LAK on r2SCAN geometries run on GaAs (space group F-43m) doped with 3.4×10²⁰ cm⁻³ Sc occupying 1.56% of the Ga sublattice, periodic charge-neutral doping, pristine r2SCAN lattice constants, SOC not included (remark: the same calculation in HSE06 missed its lab check) finished: calculated E_g(doped) − E_g(undoped), taken between host-like band edges = 0.055 eV
hybrid DFT (HSE06) run on hexagonal lanthanum(III) oxide, complex of N substituting for O and Zr substituting for La (N_O–Zr_La), charge +1, spin 1/2, on the O site with 6 La at a mean 2.73 Å, about C1 symmetry, nucleus: Zr with 5 O at 2.05 to 2.22 Å and 1 N at 2.34 Å, part of the defect, 2.34 Å from the atom with the most spin (remark: this charge is never the stable one; the isotropic part lacks core polarization) finished: ⁹¹Zr anisotropic hyperfine coupling constant b (A∥ = a + 2b) = -0.55 MHz
HSE06 on r2SCAN geometries run on a-GaZnO (Ga:Zn = 1:5), O atom (bonded to 1 Ga and 2 Zn; 2.80 Å from the defect) at an O vacancy holding two H (charge 0; as two H on metals; the missing O was bonded to 1 Ga and 3 Zn; nearest metals Ga at 1.8 Å, Zn at 2.0 Å, Zn at 2.7 Å, Zn at 2.8 Å and Zn at 3.1 Å) (remark: such values missed their lab check; a learned potential made the glass) finished: ¹⁷O QCC (C_Q) = 4.62 MHz
DFT (r2SCAN) run on amorphous In-Ga oxide (In:Ga = 1:2), In atom (neighbours O at 2.11, 2.14, 2.20, 2.24 and 2.32 Å; H at 1.87 Å; nearest metal Ga at 3.02 Å; 1.87 Å from the defect) at an O vacancy with one H 2.5 Å away (charge 0; as H on metal; the missing O was bonded to 1 In and 3 Ga; the metals nearest to the vacant site are Ga at 1.8 Å, Ga at 2.0 Å, Ga at 2.3 Å, In at 2.6 Å and Ga at 3.2 Å) (remark: a learned potential made the glass; this form is never the stable one in HSE06) finished: s-orbital spin population in the atom's PAW sphere = -0.002 electrons, p-orbital spin population in the atom's PAW sphere = 0.000 electrons, net spin of d character in the atom's projector augmented-wave sphere = 0.002 electrons
RPBE ΔSCF on r2SCAN+rVV10 geometries run on bare TiN(100), Br atom (bonded to Ti of the surface) of adsorbed atomic Br, coverage 0.86 per nm² (remark: its lab check passed, but had no case like this) finished: Br 3d5/2 binding energy (referenced to the Fermi level, calibrated to one measured line) = 68.54 eV
HSE06-D3(BJ)//r2SCAN+rVV10 with a CCSD(T) cluster correction run on Si0.5Ge0.5(100)-2×1 capped with one Cl per dimer atom, etch step (*Si)SiCl3 + Cl(g) → *Si• + SiCl4(g) (Cl• breaking the last Si-Si back bond; once the site has reacted with 2 Cl2), Si site, starting bond distances to Cl/Cl/Cl/Si = 2.05/2.06/2.06/2.46 Å, 1.22 nm² cell (remark: not checked against measurements; includes the strain of a crowded layer; one random arrangement of the alloy; without the halogen atom's spin-orbit coupling) finished: adsorption energy of the reactant in the initial state, negative when bound = -0.25 eV
hybrid DFT (HSE06) run on InGaZnO4 (indium gallium zinc oxide) [P2/m, #10], complex of Li substituting for Zn and an interstitial F atom (Li_Zn–F_i), Ga and Zn ordered in rows, charge -1, spin 1/2, about C1 symmetry, nucleus: In with 6 O at 2.14 to 2.23 Å, 5.04 Å from the atom with the most spin (remark: the isotropic part lacks core polarization) finished: ¹¹⁵In hyperfine A-tensor eigenvalue with the smallest absolute value = -3.64 MHz, principal ¹¹⁵In hyperfine coupling constant of intermediate magnitude = -4.11 MHz, A(¹¹⁵In) principal value (largest in magnitude) = -4.17 MHz
CCSD(T)//ωB97X-D3(BJ) run on the gas-phase ligand exchange Hf(CH3)I3 + Al(CH3)3 → Hf(CH3)2I2 + Al(CH3)2I (remark: not checked against measurements) finished: enthalpy of reaction at 298 K = 24.3 kJ mol⁻¹